Q: What does r2SCAN+rVV10 give for monoclinic Ge1 Ir1 Te4 (P2/m) (cell parameters taken from IrSnTe4)?
A: The K0 is 38 GPa.

Q: What does PET-MAD-S 1.6 (machine-learned potential) give for triclinic Al1 Au2 Ga1 S1 Se3 (P1)?
A: The K0 is 28 GPa.

Task: estimate the r²SCAN result for monoclinic intermetallic Zr10PdPt (C2/m).
Answer: K0 107 GPa

Q: What does LDA give for hexagonal intermetallic NbMnIn (P6_3/mmc)?
A: The K0 is 155 GPa.